When Bi$_4$Ga$_2$In$_3$ (C2/m) is calculated with r2SCAN+rVV10, the theoretical VBM–CBM gap is 0.00 eV.
When Ti13Te24 (P-1) is calculated with r2SCAN+rVV10, the mean Bader effective charge Q$_B$ of Ti is 1.46 e and the mean Bader effective charge Q$_B$ of Te is -0.79 e.
We ran r²SCAN on BaRuF6 (R-3m) and found that its effective mass of conduction electrons within the a–b plane is 47 m0 and its electron effective mass m$_e$* along the c direction is 25 m0.
When InSI (indium sulfide iodide) (P2$_1$/c) is calculated with r2SCAN+rVV10 shifted to the HSE06 gap, the 589 nm refractive index along an indicatrix axis inclined at 14° to a is 2.40, the n(589 nm) at 38° from c is 2.47 and the refractive index n$_b$ at 589 nm is 2.50.
We ran r²SCAN on TiZr$_2$ (Cmcm) and found that its mean Bader atomic volume of zirconium is 22.9 Å³ and its mean Bader atomic volume of titanium is 18.7 Å³.
When scheelite-type ZnSrF$_4$ is calculated with r²SCAN, the conduction-band density-of-states effective mass is 0.56 m0, the conduction-band effective DOS at 300 K is 1.1e+19 cm^-3, the gap to the next-higher conduction band is 3.15 eV, the hole mass is 11 m0, the m$_h$* (DOS) is 9.3 m0 and the N$_v$ at 300 K is 7.2e+20 cm^-3.
We ran r2SCAN+rVV10 on GaGe$_3$Cl$_7$ (C2/m) and found that its theoretical direct band gap is 2.60 eV.
We ran r²SCAN on ZnIr$_5$Mg$_6$ (Cmmm) and found that its mean Bader effective charge Q$_B$ of Mg is 1.61 e, its mean Bader effective charge Q$_B$ of Ir is -1.86 e and its mean Bader effective charge Q$_B$ of Zn is -0.38 e.
When AlRhZr$_2$ (Amm2) is calculated with r²SCAN, the mean Bader effective charge Q$_B$ of Zr is 1.32 e, the mean Bader effective charge Q$_B$ of Rh is -2.15 e and the mean Bader effective charge Q$_B$ of Al is -0.50 e.
When K2SrF4 (Pbam) is calculated with HSE06, the theoretical VBM–CBM gap is 8.09 eV.
We ran r²SCAN on GdPS (Pnma) and found that its C$_{44}$ is 43.4 GPa, its C$_{55}$ is 43.4 GPa and its C$_{66}$ is 47.6 GPa.
When V3Ru (Immm) is calculated with r²SCAN, the interband contribution to ε$_2$ at 3 eV is 30 and the interband contribution to ε$_2$ at 5 eV is 11.
We ran r²SCAN on Ta$_7$B$_4$C$_4$ (Immm) and found that its volume is 10.8 Å³ per atom.
When Sr$_2$FeWO$_6$ (strontium iron tungstate) (P2$_1$/c) is calculated with r2SCAN+U, the average spin moment m$_s$ per Fe site including the moments it induces is 4 μ_B.
We ran r²SCAN on In$_2$Ir$_3$S$_2$ (R-3m) and found that its K$_0$ is 130 GPa.
We ran r2SCAN+U on FeMnSi$_2$O$_6$ (C2/c) and found that its C$_{11}$ is 146 GPa, its C$_{12}$ is 66.5 GPa, its C$_{13}$ is 58.1 GPa, its C$_{22}$ is 130 GPa, its C$_{23}$ is 81.4 GPa and its C$_{33}$ is 270 GPa.
When Pt$_2$Ti$_2$La (I4/mmm) is calculated with r²SCAN, the volume-normalized absorption cross section of a small nanosphere in water (400–700 nm) is 19 μm²/μm³ and the volume-normalized absorption cross section of a small nanosphere in water (700–1350 nm) is 5.7 μm²/μm³.
We ran r2SCAN+rVV10 on Bi$_2$PdLa (I4/mmm) and found that its volume-normalized absorption cross section of a small nanosphere in water (400–700 nm) is 18 μm²/μm³ and its volume-normalized absorption cross section of a small nanosphere in water (700–1350 nm) is 6.4 μm²/μm³.
We ran r²SCAN on Co$_2$NpB$_6$ (Immm) and found that its B 2p PDOS per atom integrated over occupied states is 2.5 and its E$_F$-referenced center of mass of the occupied B 2p partial DOS is -5.48 eV.
We ran r2SCAN shifted to the HSE06 gap on PbLiKF$_4$ (P2$_1$/m) and found that its direct optical absorption onset E$_{onset}$ at 1 μm⁻¹ is 5.75 eV, its theoretical onset–gap separation (E$_{onset}$ − E$_{gap}$) is 0.02 eV, its direct optical absorption onset E$_{onset}$ at 10 μm⁻¹ is 5.80 eV, its absorption coefficient at 589 nm from direct transitions is 0.00 per μm and its limiting efficiency of a 0.5-micrometre-thick solar cell based on the direct absorption spectrum is 0.0 %.
We ran r²SCAN on Hg2(CN2)Cl2 (P21/c) and found that its mean Bader atomic volume of mercury is 21.8 Å³, its mean Bader atomic volume of carbon is 6.9 Å³, its mean Bader atomic volume of nitrogen is 16.4 Å³ and its mean Bader atomic volume of chlorine is 29.3 Å³.
We ran r²SCAN on IrZr$_2$Ge (P2$_1$/m) and found that its CIE 1976 lightness is 75, its a* coordinate in CIELAB color space is 1, its CIELAB b* (+ yellow, − blue) is 3 and its chroma C* is 3.
When RuLi$_2$Na$_3$O$_6$ (C2/m) is calculated with r²SCAN, the worst-axis resistivity scaling figure of merit ρ$_0$ × λ is 76.9 ×10⁻¹⁶ Ω m² and the transport spin polarization is 100 %.
When SnY$_2$Se$_4$ (Cmcm) is calculated with r2SCAN+rVV10, the E$_f$ is -1.67 eV per atom.